Simulation summary

formula, symmetry, case, method, strain energy per atom [meV/atom], "uniaxial stress (+ tensile, − compressive) [GPa]"
Ga4CO4, I-4, +1% uniaxial strain along [110], GFN1-xTB (tight binding), 0.473, 1.072